DFT results

DFT (r2SCAN) gives a neutral Cu vacancy (site 4 of 4) in Pt2NiCu5 (Pmmm) (32-atom cell) a mean outward NN displacement Δr around the defect of -0.023 Å and a largest displacement magnitude among host-lattice atoms of 0.030 Å.
DFT (r2SCAN) gives a neutral Zn vacancy in ZnB2CrO6 (R-3) (40-atom cell) a mean outward NN displacement Δr around the defect of 0.164 Å and a largest displacement magnitude among host-lattice atoms of 0.179 Å.
DFT (r2SCAN) gives a neutral tantalum vacancy defect in orthorhombic MgTa2N4 (Cmcm, No. 63) (42 atoms per supercell) a mean outward NN displacement Δr around the defect of 0.160 Å and a largest displacement magnitude among host-lattice atoms of 0.403 Å.
DFT (r2SCAN) gives a neutral gallium vacancy defect (site 7 of 7) in rhombohedral Ga7PAs6 (R3m, No. 160) (42 atoms per supercell) a mean outward NN displacement Δr around the defect of -0.224 Å and a largest displacement magnitude among host-lattice atoms of 0.228 Å.
DFT (r2SCAN) gives a neutral barium vacancy defect in tetragonal BaSrZn2 (P4/mmm, No. 123) (32 atoms per supercell) a mean outward NN displacement Δr around the defect of -0.002 Å and a largest displacement magnitude among host-lattice atoms of 0.237 Å.
DFT-PBEsol gives a neutral palladium vacancy defect in L21 TmPd2In (32 atoms per supercell) a mean outward NN displacement Δr around the defect of -0.033 Å and a largest displacement magnitude among host-lattice atoms of 0.116 Å.
DFT-PBEsol predicts that a neutral Ba vacancy in BaS (R-3m) (under +0.8% of biaxial strain in the (111) plane, 32-atom cell) has a mean outward NN displacement Δr around the defect of 0.167 Å and a largest displacement magnitude among host-lattice atoms of 0.167 Å.
DFT-PBEsol predicts that a neutral Al vacancy in InAlSe2 (Cc) (32-atom cell) has a mean outward NN displacement Δr around the defect of -0.019 Å and a largest displacement magnitude among host-lattice atoms of 1.200 Å.
DFT (r2SCAN) predicts that a neutral silver antisite on the zinc site in trigonal Ag3ZnAl6 (P-3m1, No. 164) (40 atoms per supercell) has a mean outward NN displacement Δr around the defect of 0.022 Å and a largest displacement magnitude among host-lattice atoms of 0.044 Å.
hybrid DFT (HSE06) gives a neutral silicon antisite on the sulfur site (5-fold site) in orthorhombic Ca2SiS4 (Ama2, No. 40) (28 atoms per supercell) a mean outward NN displacement Δr around the defect of 0.167 Å and a largest displacement magnitude among host-lattice atoms of 0.291 Å.
DFT (r2SCAN) gives a neutral niobium vacancy defect (14-fold site) in triclinic TiNb2As (P1, No. 1) (32 atoms per supercell) a mean outward NN displacement Δr around the defect of -0.009 Å and a largest displacement magnitude among host-lattice atoms of 0.296 Å.
hybrid DFT (HSE06) gives a neutral chlorine vacancy defect in monoclinic LuH2O2Cl (P21/m, No. 11) (24 atoms per supercell) a mean outward NN displacement Δr around the defect of 0.010 Å and a largest displacement magnitude among host-lattice atoms of 0.055 Å.
DFT (r2SCAN) gives a neutral cobalt vacancy defect (next to 4 Al, 4 Co and 4 W) in tetragonal TiWCo3Al3 (P-4m2, No. 115) (32 atoms per supercell) a mean outward NN displacement Δr around the defect of 0.014 Å and a largest displacement magnitude among host-lattice atoms of 0.102 Å.
DFT (r2SCAN) gives a neutral silicon vacancy defect in trigonal Y3NiGa3Si2 (P31m, No. 157) (27 atoms per supercell) a mean outward NN displacement Δr around the defect of -0.035 Å and a largest displacement magnitude among host-lattice atoms of 0.086 Å.
DFT (r2SCAN) predicts that a neutral yttrium vacancy defect in tetragonal YAgS2 (P-421m, No. 113) (32 atoms per supercell) has a mean outward NN displacement Δr around the defect of 0.090 Å and a largest displacement magnitude among host-lattice atoms of 0.239 Å.
DFT (r2SCAN) gives a neutral manganese vacancy defect (11-fold site) in hexagonal CaMn6As4 (P-6m2, No. 187) (33 atoms per supercell) (remark: not the ground state) a mean outward NN displacement Δr around the defect of 0.007 Å and a largest displacement magnitude among host-lattice atoms of 0.080 Å.
DFT (r2SCAN) gives a neutral Al vacancy (site 3 of 3) in InAl3As4 (P3m1) (32-atom cell) a mean outward NN displacement Δr around the defect of 0.023 Å and a largest displacement magnitude among host-lattice atoms of 0.223 Å.
DFT (r2SCAN) gives a neutral yttrium vacancy defect in hexagonal YCuSi (P63/mmc, No. 194) (24 atoms per supercell) a mean outward NN displacement Δr around the defect of -0.022 Å and a largest displacement magnitude among host-lattice atoms of 0.057 Å.
DFT (r2SCAN) predicts that a neutral aluminum vacancy defect in tetragonal Ti9InAl2 (P4/mmm, No. 123) (24 atoms per supercell) has a mean outward NN displacement Δr around the defect of 0.005 Å and a largest displacement magnitude among host-lattice atoms of 0.036 Å.
DFT (r2SCAN) gives a neutral Nb vacancy (site 3 of 4) in Nb7Mo (P4/mmm) (32-atom cell) a mean outward NN displacement Δr around the defect of -0.038 Å and a largest displacement magnitude among host-lattice atoms of 0.053 Å.
DFT (r2SCAN) gives a neutral V-on-Co antisite in V4Fe3Co (P4/mmm) (32-atom cell) (remark: doubtful) a mean outward NN displacement Δr around the defect of 0.004 Å and a largest displacement magnitude among host-lattice atoms of 0.014 Å.
DFT (r2SCAN) predicts that a neutral zirconium antisite on the hafnium site in hexagonal HfZrCGe (P-6m2, No. 187) (32 atoms per supercell) has a mean outward NN displacement Δr around the defect of 0.019 Å and a largest displacement magnitude among host-lattice atoms of 0.037 Å.
DFT (r2SCAN) gives a neutral copper vacancy defect in tetragonal Pd2CuIn (P4/mmm, No. 123) (32 atoms per supercell) a mean outward NN displacement Δr around the defect of -0.007 Å and a largest displacement magnitude among host-lattice atoms of 0.078 Å.
r2SCAN+D3(BJ) gives a neutral selenium vacancy defect (next to 2 Hf and 1 Ta) in triclinic TiHfTaSe6 (P1, No. 1) (36 atoms per supercell) a mean outward NN displacement Δr around the defect of 0.330 Å and a largest displacement magnitude among host-lattice atoms of 0.391 Å.
DFT (r2SCAN) predicts that a neutral mercury vacancy defect (next to 4 Te) in monoclinic Hg5SSeTe3 (Cm, No. 8) (30 atoms per supercell) has a mean outward NN displacement Δr around the defect of -0.308 Å and a largest displacement magnitude among host-lattice atoms of 0.331 Å.
DFT (r2SCAN) predicts that a neutral carbon vacancy defect in hexagonal Cr3GaC2 (P63/mmc, No. 194) (48 atoms per supercell) has a mean outward NN displacement Δr around the defect of 0.065 Å and a largest displacement magnitude among host-lattice atoms of 0.100 Å.
DFT (r2SCAN) gives a neutral tellurium vacancy defect (site 6 of 6) in monoclinic Cd2HgZn3Te6 (Pm, No. 6) (24 atoms per supercell) a mean outward NN displacement Δr around the defect of -0.482 Å and a largest displacement magnitude among host-lattice atoms of 3.369 Å.
DFT (r2SCAN) predicts that a neutral Sb vacancy in Al5PSb4 (I-4) (40-atom cell) has a mean outward NN displacement Δr around the defect of -0.270 Å and a largest displacement magnitude among host-lattice atoms of 0.980 Å.
DFT (r2SCAN) predicts that a neutral Sr vacancy in SrCuGa6 (P4/mmm) (32-atom cell) has a mean outward NN displacement Δr around the defect of -0.040 Å and a largest displacement magnitude among host-lattice atoms of 0.071 Å.
DFT (r2SCAN) gives a neutral C vacancy in Hf4Ti2CN5 (P3m1) (48-atom cell) a mean outward NN displacement Δr around the defect of 0.047 Å and a largest displacement magnitude among host-lattice atoms of 0.050 Å.
DFT (r2SCAN) gives a neutral tellurium vacancy defect (site 4 of 6) in monoclinic Cd2ZnTe3 (Pm, No. 6) (24 atoms per supercell) a mean outward NN displacement Δr around the defect of -0.305 Å and a largest displacement magnitude among host-lattice atoms of 0.961 Å.
DFT (r2SCAN) gives a neutral Nb-on-Pt antisite in Nb6VPt (I4/mmm) (32-atom cell) a mean outward NN displacement Δr around the defect of -0.005 Å and a largest displacement magnitude among host-lattice atoms of 0.027 Å.